{"formula": "Ba14Er5NbO24", "sg": "R-3", "xc": "HSE06", "remark": "4f moments left out", "net moment [μB per atom]": 0.00}
{"formula": "AsClF6", "sg": "P1", "xc": "r2SCAN+D4", "volume [Å³ per atom]": 16.1}
{"formula": "Cs2TcF6", "sg": "P-3m1", "xc": "r2SCAN", "density [g/cm³]": 4.68, "energy above competing phases [meV/atom]": -63, "cohesive energy [eV/atom]": 4.32}
{"formula": "K2CuBe3P3", "sg": "P63mc", "xc": "r2SCAN+rVV10", "bulk modulus [GPa]": 60}
{"formula": "MgBe5P4", "sg": "P2/m", "xc": "r2SCAN, harmonic", "lowest optical phonon at Γ (negative if imaginary) by r2SCAN [cm⁻¹]": 86, "highest phonon at Γ without the LO shift by r2SCAN [cm⁻¹]": 622, "lowest phonon among the waves that double the cell (negative if imaginary) by r2SCAN [cm⁻¹]": 58, "most imaginary phonon (negative, or 0 if there is none) by r2SCAN [cm⁻¹]": 0, "top of the phonon spectrum by r2SCAN [cm⁻¹]": 629, "mean phonon frequency by r2SCAN [cm⁻¹]": 353}
{"formula": "VCoB3", "sg": "Cmcm", "xc": "PBE", "energy of formation [eV per atom]": -0.28}
{"formula": "TaRhSn", "sg": "F-43m", "xc": "r2SCAN with spin-orbit coupling", "band gap by r2SCAN with spin-orbit coupling [eV]": 1.12}
{"formula": "Y2Ir3PtGa4", "sg": "P-4m2", "xc": "PBE", "shear modulus [GPa]": 31.5, "Young's modulus [GPa]": 88}
{"formula": "V2Si2O7", "sg": "C2/m", "xc": "r2SCAN", "net moment [μB per atom]": 0.00}
{"formula": "PbF2", "sg": "P4/nmm", "xc": "r2SCAN+rVV10", "density [g/cm³]": 8.87, "energy above competing phases [meV/atom]": 24, "cohesive energy [eV/atom]": 4.19, "experiment": "PbF2 (PbCl2 type, Pnma): cohesive energy = 244.2 kcal/mol; PbF2 (phase not stated): density = 8.44 g/cm³ (298 K)"}
{"formula": "Ca3Cu2O4Br2", "sg": "I4/mmm", "xc": "r2SCAN+rVV10", "energy of formation [eV per atom]": -2.15}
{"formula": "Co3Fe6Ga3O16", "sg": "R3m", "xc": "r2SCAN+U", "density [g/cm³]": 5.44, "energy above competing phases [meV/atom]": 16}